Calculated properties

rhombohedral BaAl2Sb2O7 in R32, rhombohedral, (0001) surface plane / r2SCAN meta-GGA / ionization potential (IP) 4.84 eV
K2MnO3 in Cmcm, (201) surface / r²SCAN+U / ionization potential (IP) 3.33 eV
monoclinic Mn4O(PO4)2 in P2_1/c, monoclinic, (100) surface plane / r²SCAN+U / ionization potential (IP) 5.09 eV
tetragonal Mg3MnTe4 in I-42m, tetragonal, (102) surface plane / r2SCAN meta-GGA / ionization potential (IP) 5.79 eV